DFT results

solution-phase exchange [Sb(OH)4]⁻ + C2H4O2 ⇄ [Sb(C2H3O2)(OH)3]⁻ + H2O (solvent: water), ligand, in any protonation state: acetate | PBE0-D3(BJ)/SMD//B3LYP-D4 with 12 explicit outer waters (remark: not checked against measurements, and ωB97M-V/SMD's mean absolute error on binding constants is 1.8 log units) | log10(K_eq) at T = 25 °C: 6.0
HF binding to [Zr(OH)2(H2O)6]²⁺ in water (giving [ZrF(OH)(H2O)6]²⁺ + H2O) | ωB97M-V/C-PCM//B3LYP-D4 with no outer waters (remark: not checked against measurements, and ωB97M-V/SMD's mean absolute error on binding constants is 8.1 log units) | log10(K_eq) at T = 25 °C: 9.5
substitution step from [WO2(H3SiO4)(OH)(H2O)2] + H4SiO4 to [WO2(H3SiO4)2(H2O)2] + H2O in water, ligand, in any protonation state: silicate | PBE0-D3(BJ)/SMD//B3LYP-D4 with no outer waters (remark: not checked against measurements, and ωB97M-V/SMD's mean absolute error on binding constants is 8.1 log units) | log10(K_eq) at T = 25 °C: 0.6
substitution step from [ReO3(OH)(H2O)] + H2O2 to [ReO2(O2)(OH)(H2O)] + H2O in water, ligand, in any protonation state: peroxide | r2SCAN-D4/SMD//B3LYP-D4 with no outer waters (remark: not checked against measurements, and ωB97M-V/SMD's mean absolute error on binding constants is 8.1 log units) | log10(K_eq) at T = 25 °C: -2.0
the aqueous equilibrium [GeF2(OH)4]²⁻ + HF ⇌ [GeF3(OH)3]²⁻ + H2O | LC-ωPBE-D3(BJ)/SMD//B3LYP-D4 with no outer waters (remark: not checked against measurements, and ωB97M-V/SMD's mean absolute error on binding constants is 8.1 log units) | log10(K_eq) at T = 25 °C: 10.9
the aqueous equilibrium [Ge(OH)5]⁻ + C6H8O7 ⇌ [Ge(C6H5O7)(OH)2(H2O)]⁻ + 2 H2O, ligand, in any protonation state: citrate | r2SCAN-D4/SMD//B3LYP-D4 with no outer waters (remark: not checked against measurements, and ωB97M-V/SMD's mean absolute error on binding constants is 8.1 log units) | log10(K_eq) at T = 25 °C: 13.0
aqueous-phase complexation reaction Ti(OH)4(H2O)2 + C4H7NO4 ⇌ Ti(C4H6NO4)(OH)3(H2O) + 2 H2O, ligand, in any protonation state: L-aspartate | ωB97M-V/SMD//B3LYP-D4 with no outer waters (remark: not checked against measurements, and ωB97M-V/SMD's mean absolute error on binding constants is 8.1 log units) | log10(K_eq) at T = 25 °C: 7.3 | standard reaction free energy ΔG° at 25 °C: -41.6 kJ mol⁻¹
reaction [Ta(SO4)(OH)3(H2O)2] + HSO4⁻ + H⁺ ⇌ [Ta(SO4)2(OH)(H2O)3] + H2O in aqueous solution, ligand, in any protonation state: sulfate | ωB97M-V/SMD//B3LYP-D4 with 12 explicit outer waters (remark: not checked against measurements, and ωB97M-V/SMD's mean absolute error on binding constants is 1.8 log units) | log10(K_eq) at T = 25 °C: -3.1 | standard reaction free energy ΔG° at 25 °C: 17.5 kJ mol⁻¹
displacement of 2 H2O from [Zr(OH)2(H2O)6]²⁺(aq) by C2H2O4(aq) to form [Zr(C2O4)(H2O)6]²⁺(aq), ligand, in any protonation state: oxalate | ωB97M-V/SMD//B3LYP-D4 with 12 explicit outer waters (remark: not checked against measurements, and ωB97M-V/SMD's mean absolute error on binding constants is 1.8 log units) | log10(K_eq) at T = 25 °C: 8.0 | standard reaction free energy ΔG° at 25 °C: -45.8 kJ mol⁻¹
substitution step from [TaO(C2H4NO2)(OH)2(H2O)] + C2H5NO2 to [TaO(C2H4NO2)2(OH)(H2O)] + H2O in water, ligand, in any protonation state: glycinate | ωB97M-V/SMD//B3LYP-D4 with no outer waters (remark: not checked against measurements, and ωB97M-V/SMD's mean absolute error on binding constants is 8.1 log units) | log10(K_eq) at T = 25 °C: 2.4 | standard reaction free energy ΔG° at 25 °C: -13.9 kJ mol⁻¹
[ZrCl2(OH)2(H2O)2](aq) + H⁺(aq) + Cl⁻(aq) = [ZrCl3(OH)(H2O)2](aq) + H2O | ωB97M-V/C-PCM//B3LYP-D4 with no outer waters and a literature proton hydration energy (remark: not checked against measurements, and ωB97M-V/SMD's mean absolute error on binding constants is 8.1 log units) | log10(K_eq) at T = 25 °C: -0.2
the aqueous equilibrium [HfF(OH)(H2O)5]²⁺ + HF ⇌ [HfF2(H2O)6]²⁺ | ωB97M-V/C-PCM//B3LYP-D4 with no outer waters (remark: not checked against measurements, and ωB97M-V/SMD's mean absolute error on binding constants is 8.1 log units) | log10(K_eq) at T = 25 °C: 9.6
[HfF4(OH)2]2- + HF = [HfF5(OH)]2- + H2O (aqueous) | ωB97M-V/SMD//B3LYP-D4 with no outer waters (remark: not checked against measurements, and ωB97M-V/SMD's mean absolute error on binding constants is 8.1 log units) | log10(K_eq) at T = 25 °C: 11.6 | standard reaction free energy ΔG° at 25 °C: -66.1 kJ mol⁻¹
substitution step from [TiF3(OH)(H2O)2] + HF to [TiF4(H2O)2] + H2O in water | ωB97M-V/SMD//B3LYP-D4 with 12 explicit outer waters (remark: not checked against measurements, and ωB97M-V/SMD's mean absolute error on binding constants is 1.8 log units) | log10(K_eq) at T = 25 °C: 5.3 | standard reaction free energy ΔG° at 25 °C: -30.3 kJ mol⁻¹
the aqueous equilibrium [BF(OH)2(H2O)] + HF ⇌ [BF2(OH)(H2O)] + H2O | ωB97M-V/SMD//B3LYP-D4 with 12 explicit outer waters (remark: not checked against measurements, and ωB97M-V/SMD's mean absolute error on binding constants is 1.8 log units) | log10(K_eq) at T = 25 °C: 3.9 | standard reaction free energy ΔG° at 25 °C: -22.1 kJ mol⁻¹
the aqueous equilibrium [PtCl3(OH)(H2O)2] + Cl⁻ + H⁺ ⇌ [PtCl4(H2O)2] + H2O | r2SCAN-D4/SMD//B3LYP-D4 with 12 explicit outer waters (remark: not checked against measurements, and ωB97M-V/SMD's mean absolute error on binding constants is 1.8 log units) | log10(K_eq) at T = 25 °C: 1.6